{"formula": "amorphous SiO2 with 4.1 OH per nm²", "case": "MoCl5 adsorbed on a full inhibitor layer of 2,2,6,6-tetramethyl-3,5-heptanedione (enol) (bound by Hthd + OH* → C11H19O2* + H2O; 1.4 per nm²), less one molecule per cell,, 1.45 nm² cell", "xc": "r2SCAN+rVV10", "remark": "one patch of a glass that a learned potential made; the slab has a lower form", "closest Cl···H contact, Cl of the molecule to H of the surface [Å]": 2.09, "closest Mo···O contact, Mo of the molecule to O of the surface [Å]": 2.23, "h(Mo) of the precursor above the uppermost heavy atom of the unperturbed layer [Å]": -1.0, "adsorbate net charge from Bader analysis [e]": -0.07}
{"formula": "amorphous Si3N4 with 4.3 NH2 and 4.3 NH per nm²", "case": "MoCl5 adsorbed on a full inhibitor layer of CF3C2H4SH (bound by CF3C2H4SH + NH2* → C3H4SF3* + NH3; 3.4 per nm²), less one molecule per cell,, 1.16 nm² cell", "xc": "r2SCAN+rVV10", "remark": "one patch of a glass that a learned potential made; the reference layer relaxed to a lower form; the slab has a lower form", "closest Cl···H contact, Cl of the molecule to H of the surface [Å]": 2.45, "closest Mo···N contact, Mo of the molecule to N of the surface [Å]": 2.43, "h(Mo) of the precursor above the uppermost heavy atom of the unperturbed layer [Å]": -1.8, "adsorbate net charge from Bader analysis [e]": -0.29}